First-principles data

solid La(C5H4SiMe3)3 (C5H4SiMe3 has SMILES C[Si](C)(C)c1cc[cH-]c1), molecular crystal, space group Pbca, 8 formula units per primitive cell
functional: PBE0-D4//rev-vdW-DF2
remark: the same calculation in rev-vdW-DF2 missed its lab check on differences between like compounds
electronic sublimation energy (no vibrational corrections): 132.1 kJ mol⁻¹
sublimation enthalpy at 298 K, estimated as the static lattice energy magnitude minus 2RT: 127.1 kJ mol⁻¹
D4 London dispersion contribution to the sublimation energy (no vibrations): 151.1 kJ mol⁻¹

amorphous 5:1:6 indium-gallium-zinc oxide, O atom (bonded to 2 In and 1 Zn; 3.59 Å from the defect) at an O vacancy (charge 0; the missing O was bonded to 1 In and 3 Zn; nearest metals In at 1.8 Å, Zn at 1.9 Å, Zn at 2.1 Å, Zn at 2.7 Å and Zn at 3.7 Å)
functional: r²SCAN
remark: such values missed their lab check; a learned potential made the glass
¹⁷O NMR quadrupolar coupling parameter C_Q: 3.42 MHz
electric-field-gradient (EFG) asymmetry η: 0.58

tin in place of an titanium atom in amorphous Ti47N33O20, average over sites
functional: r²SCAN
remark: not checked against measurements; a learned potential made the glass; some hops don't start from their lowest state; sites were chosen for an easy hop of the host's atom
migration barrier into a neighboring Ti vacancy: 0.56 eV

CH2CHCH(a) → C2H2(a) + CH2(a), CoSi2(110), Co/Si termination
functional: optB88-vdW//rev-vdW-DF2
remark: not checked against measurements
energy change of the surface reaction, each species adsorbed on its own: 0.00 eV

hydroxylated (0001) surface of hexagonal La2O3 with 10.0 OH groups per nm², N atom (in C9H24N3Zr; bonded to 2 C and Zr; accepting an H bond from O; one of 3 alike) of the adsorbed product of the step O-H* + Zr(NEtMe)4 → O-Zr(NEtMe)3* + HNEtMe, θ = 0.83 nm⁻²
functional: PBEsol ΔSCF on r²SCAN+rVV10 geometries
remark: its lab check passed, but had no case like this; one of several forms of this termination; the surface is metastable, as it has a lower form; the product may have lower forms; a little less sure, as it converged slowly
BE(N 1s) relative to E_vac of the surface prior to adsorption (single-line experimental calibration): 401.29 eV

pristine Si(001)(2×1), band of the wag of GeH2 bonded to Ge (mixed with the wag of H bonded to Ge and Si; the higher in wavenumber of 2 such; one mode per cell) at the reacting site after the step Ge2H6(g) → Ge2H5* + H* (at the two atoms of one dimer (bare Si and bare Ge)), 2.4 nm² surface cell
functional: r²SCAN+rVV10
remark: the product may have lower forms
contribution of the assigned motion to the band: 38 %

zinc-blende GaAs (space group F-43m), interstitial N, in its lowest form at each charge
functional: DD-r²SCAN
lowest eigenvalue of the elastic dipole tensor in charge state 0 (positive for lattice expansion): -3.1 eV
middle principal value of the elastic dipole tensor Pij at q = 0 (positive = expands the crystal): 6.7 eV
P1 in the 0 charge state (elastic dipole principal values ordered P1 ≥ P2 ≥ P3, positive for dilatation of the crystal): 12.1 eV

β-Si3N4(0001) with 6.0 NH2 and 6.0 NH per nm², reaction N-H* + PO(OMe)3 → N-PO(OMe)2* + MeOH (first ligand exchange), 1.50 nm² cell
functional: rev-vdW-DF2//r²SCAN+rVV10
remark: r2SCAN+rVV10 missed its lab check on barriers
intrinsic activation energy (adsorbed state to transition state): 1.53 eV
barrier height measured from the separated reactants: 0.94 eV
Ea,rev (from adsorbed products): 1.54 eV
overall barrier Eb (biggest climb from any state to a downstream state, up to and including desorption): 1.53 eV

amorphous Ga2O3, Ga atom (bonded to 4 O; 3.55 Å from the defect) at an O vacancy (charge 0; the missing O was bonded to 3 Ga; nearest metals Ga at 1.4 Å, Ga at 1.7 Å, Ga at 2.3 Å, Ga at 3.3 Å and Ga at 3.4 Å)
functional: HSE06 on r²SCAN geometries
remark: such values missed their lab check; a learned potential made the glass; includes a lasting rearrangement of the glass
C_Q(⁷¹Ga): -17.8 MHz

HfZrO4 (space group Pc), Al on Zr's site next to Sc on Hf's site, polar orthorhombic phase, Hf and Zr in alternate (001) planes, charge -1, spin 1/2, about C1 symmetry, nucleus: O with 1 Al at 1.94 Å, 1 Sc at 2.41 Å and 1 Zr at 2.41 Å, with the most spin
functional: r²SCAN on HSE06 geometries
remark: this charge is never the stable one; in a test radical the isotropic part was over 25% off the all-electron value
isotropic part of the ¹⁷O hyperfine tensor: -98.6 MHz
anisotropic part b of the ¹⁷O hyperfine interaction (A∥ = a_iso + 2b): -120 MHz

monoclinic P21/c ZrO2 with uncompensated V_O on 1.56% of the O sites, epitaxially constrained to the polar phase's 0% biaxially strained (111) plane, in its own most stable orientation, Zr32O63 cell
functional: HSE06 on r²SCAN+rVV10 geometries
remark: not checked against measurements; the monoclinic phase is strongly distorted
energy referenced to the polar Pca21 film: 20.4 meV per formula unit

the reaction Cu(hfac)(cod)* → Cu(cod)* + hfac* on Al/Cu-terminated θ-CuAl2(101), cod: 1,5-cyclooctadiene, hfac: hexafluoroacetylacetonate
functional: harmonic transition-state theory on optB88-vdW//rev-vdW-DF2
remark: the same calculation in rev-vdW-DF2 missed its lab check on barriers; it probably has a faster way to split
log10(k1/s⁻¹), forward step, T = 200 °C: 10.3
log10(k1/s⁻¹), forward step, T = 300 °C: 10.8
log10(k1/s⁻¹), forward step, T = 400 °C: 11.2
log₁₀ of the surface reaction probability per collision from the gas phase at 300 °C: 0.0

amorphous In-Ga-Zn oxide (In:Ga:Zn = 3:2:1), In atom (bonded to 6 O; 3.40 Å from the defect) at an O vacancy with one H 3.5 Å away (charge -1; as H on metal; the missing O was bonded to 1 Ga and 3 Zn; the metals nearest to the vacant site are Zn at 1.5 Å, Ga at 1.7 Å, Zn at 2.0 Å, In at 3.3 Å and Ga at 3.5 Å)
functional: LAK on r²SCAN geometries
remark: such values missed their lab check, which had only other elements; a learned potential made the glass; metals trap two of the electrons, and in HSE06 such forms are almost never as stable as charge +1
¹¹⁵In nuclear quadrupole coupling constant (C_Q): 240 MHz

gaseous TiCl3(OSiH3), name: trichloro(siloxo)titanium
functional: G0W0@ωB97X-D3(BJ)//ωB97X-D3(BJ)
remark: not checked against measurements
binding energy of the occupied level numbered 7 from the HOMO, degenerate sets counted once: 14.6 eV
binding energy of the occupied level numbered 8 from the HOMO, degenerate sets counted once: 15.6 eV
binding energy of the occupied level numbered 9 from the HOMO, degenerate sets counted once: 19.0 eV
binding energy of the occupied level numbered 10 from the HOMO, degenerate sets counted once: 24.7 eV
binding energy of the occupied level numbered 11 from the HOMO, degenerate sets counted once: 30.5 eV

amorphous 1:3:6 indium-gallium-zinc oxide, O atom (bonded to 2 Ga and 1 Zn; to 1 In, 2 Ga and 1 Zn without the defect; 1.61 Å from the defect) at interstitial H (charge +1; as a hydroxyl; nearest metals Zn at 2.4 Å, Zn at 2.4 Å, Zn at 2.5 Å, Ga at 2.6 Å and Zn at 2.6 Å)
functional: r²SCAN
remark: not checked against measurements; a learned potential made the glass; without the cell's charged background, about 0.2 eV higher per unit of positive charge; with the core hole its sign may differ
initial-state O 1s core-level shift (CLS) from the mean O binding energy in the defect-free film: 0.30 eV
initial-state chemical shift of the O 1s XPS binding energy from the same atom's defect-free value: 0.32 eV

gas-phase dissociative ionization e⁻ + La(OH)(OEt)2 → La(OEt)2⁺ + OH + 2 e⁻
functional: PBE0-D3(BJ)//ωB97X-D3(BJ)
remark: not checked against measurements
minimum energy thermochemically required for the reaction at 0 K: 9.71 eV

the gas-phase protolysis Rh(C2H4)2Cp + CH3C(O)OH → Rh(CH3C(O)O)(C2H4)2 + CpH
functional: PW6B95-D3(BJ)//ωB97X-D3(BJ)
remark: the same calculation in ωB97M-V missed its lab check on transition metals' reaction enthalpies
298 K reaction enthalpy: 78.0 kJ mol⁻¹

fcc Rh Σ3(111)[1-10] symmetric tilt GB (coherent twin) with Mg solute, 1.33 solutes per nm² of boundary
functional: RPBE
remark: the same calculation in r2SCAN missed its lab check
segregation energy at the most stable site, relative to the most stable site in bulk Rh (negative = bound): -0.08 eV

OH-terminated α-cristobalite SiO2(101) with 4.9 OH nm⁻² as single silanols, reaction O-H* + SnI4 → O-SnI3* + HI (first ligand exchange), cell area 1.63 nm²
functional: rev-vdW-DF2//r²SCAN+rVV10
remark: not checked against measurements
E(pre-reaction complex) − E(surface) − E(gas-phase reactant): -0.65 eV
reaction energy from separated reactants to separated products: 0.47 eV
energy of reaction with all products still adsorbed, relative to the isolated reactants: 0.11 eV
energy required to desorb the gaseous product: 0.36 eV

clean m-HfO2(001), surface O atom (bonded to 2 Hf, and to C of the adsorbate; 0.2 Å below the adsorbate-free surface's top heavy atom) beside intact adsorbed CO2, θ = 0.95 nm⁻²
functional: r²SCAN on r²SCAN+rVV10 geometries
remark: the surface is metastable, as it has a lower form
atoms-in-molecules (AIM) charge on O in the ground state: -1.27 e
final-state Bader charge of O, including the core-hole charge: -0.74 e

initially bare cubic TaN(100), then modified (N replaced by O: 5.2 per nm²), recoil ejection of O from the surface, 9.127 eV O recoil perpendicular to and away from the surface, outermost site, 2 O–Ta surface bonds, cell area 0.77 nm², 0 K, one run
functional: r²SCAN molecular dynamics
normal component of the O kinetic energy after 5.32 fs: 7.17 eV
normal component of the O kinetic energy after 11.77 fs: 4.14 eV
normal component of the O kinetic energy after 20.36 fs: 2.32 eV
normal component of the O kinetic energy after 29.19 fs: 1.58 eV
normal component of the O kinetic energy after 43.96 fs: 1.02 eV
normal component of the O kinetic energy after 58.46 fs: 0.79 eV

Ge4SeS3 (space group P-1), Rh_Ge defect, ordered-alloy host, defect on the 2i Wyckoff position with 2 S and 1 Se neighbours (mean distance 2.48 Å), growth extreme that favours the defect, μ_Rh − μ_Rh(elemental) = -1.61 eV, μ_Ge − μ_Ge(elemental) = 0 eV
functional: r²SCAN+rVV10 with HSE06 band edges
remark: not checked against measurements
formation energy at the VBM for charge state -2: 3.83 eV

alpha-alumina (space group R-3c), Ca_Al-Ge_Al associate, charge -1, spin 1/2, about C3 symmetry, nucleus: O with 2 Al at 1.82 to 1.84 Å, 1 Ge at 2.02 Å and 1 Ca at 2.29 Å, 2.02 Å from the atom with the most spin, mean of 3 alike
functional: HSE
remark: this charge is never the stable one
¹⁷O HFC principal value Aii (lowest in magnitude): -51.8 MHz
¹⁷O A-tensor eigenvalue of intermediate magnitude: -52.0 MHz
largest-magnitude principal value of the ¹⁷O hyperfine tensor: -83.3 MHz
core contribution to the ¹⁷O Fermi contact term: 7.50 MHz

reaction TiCpCl3* → TiCpCl2* + Cl* on Si-terminated C54-TiSi2(111) precovered with 5.1 I per nm², supercell area of 1.36 nm²
functional: r²SCAN+rVV10//rev-vdW-DF2
remark: the same calculation in rev-vdW-DF2 missed its lab check on clean surfaces' barriers
ETS − EIS, with the adsorbed reactant as initial state: 0.56 eV